Formula; Symmetry; Method; Formation energy [eV/atom]
manganese carbodiimide (MnCN2); I-42d, #122; r2SCAN; 0.2